Q: What does GGA-PBEsol give for LiCsH2O2 (Pm)?
A: The mean distance d_avg of the 14 nearest atoms from the Cs site is 3.187 Å.